Computed values

r2SCAN gives Ag2ZnF8 (P4/mcc) a volume of 13 Å^3/atom.

r2SCAN predicts that orthorhombic Au2 S2 Sc7 (Imm2) has an electron population outside the atomic regions per formula unit of 0.14.

r2SCAN predicts that Ca3AgZn2 (P4/mmm) has a density of states at the Fermi energy of 0.67 per eV per atom.

r2SCAN gives hexagonal Sc (P6_3/mmc) a density of states at the Fermi energy of 1.06 per eV per atom.

r2SCAN predicts that orthorhombic Co5 Ga7 Y1 (Imm2) has a 4d-projected electron count per Y site in the occupied bands of 2.4, a centre of gravity of the occupied Y 4d states with respect to the Fermi energy of -2.95 eV, a 3d-projected electron count per Co site in the occupied bands of 7.8, a centre of gravity of the occupied Co 3d states with respect to the Fermi energy of -2.33 eV, a 4s-projected electron count per Ga site in the occupied bands of 1.1 and a centre of gravity of the occupied Ga 4s states with respect to the Fermi energy of -6.96 eV.

r2SCAN gives orthorhombic Ga6 Sc1 V6 (Immm) a mean net atomic charge of Sc from Bader analysis of 1.53 e, a mean net atomic charge of V from Bader analysis of 0.52 e and a mean net atomic charge of Ga from Bader analysis of -0.78 e.

r2SCAN predicts that CsAsBrF3 (P-1) has an E_f of -2.2 eV/atom.

r²SCAN shifted to the HSE06 gap predicts that Pb3Ho2Sn3S12 (Pmc21) has a static refractive index n(0) of 2.91, a high-frequency dielectric constant ε∞ of 8.44, a refractive index at 589 nm of 3.30, a static electronic birefringence of 0.058, an optical anisotropy Δn (589 nm) of 0.174 and an E_onset (direct absorption, α = 1/μm) of 1.91 eV.

r2SCAN gives tetragonal Ac1 H1 Hg1 Mg1 (P4/nmm) an ε2 at 3 eV excluding the intraband (Drude) term of 10 and an ε2 at 5 eV excluding the intraband (Drude) term of 3.1.

r2SCAN gives hexagonal K3CmSi2O7 (P6_3/mmc) a net magnetic moment of 7 μB per formula unit and a spontaneous magnetization of 0.38 T.

r²SCAN+rVV10 predicts that orthorhombic Cd1 Ce1 Rb1 Te3 (Cmcm) has a total magnetic moment per atom of 0.0 μ_B/atom.

r2SCAN gives BeP2N4 (R-3) a zz component of the Be electric-field-gradient tensor in its principal axis system of -0.126 ×10²¹ V/m², an electric field gradient asymmetry η at the beryllium nucleus of 0.91, a modulus of the beryllium nuclear quadrupole coupling e²Qq/h of 0.162 MHz and a highest ν_NQR(Be) of 0.091 MHz.

r2SCAN gives orthorhombic Ga2 Pt1 Si1 Sr1 (Imm2) a volume of 19 Å^3/atom.

r²SCAN+U gives monoclinic B2 Ca2 Fe1 O6 (C2/m) a maximum sphere-projected spin moment of 3.48 μB.

r²SCAN+U predicts that orthorhombic Ca2 Fe1 O4 (Cmce) has an E_f of -2.5 eV/atom.

r²SCAN+rVV10 shifted to the HSE06 gap gives monoclinic C4H6CuO6 (P2_1/c) an E_onset (direct absorption, α = 1/μm) of 4.46 eV, a calculated excess of the optical onset over the energy gap of 0.20 eV, an E_onset (direct absorption, α = 10/μm) of 4.51 eV, an absorption coefficient at 589 nm from direct transitions of 0.00 per μm and an ideal PCE at 0.5 μm absorber thickness (direct transitions only) of 0.0 %.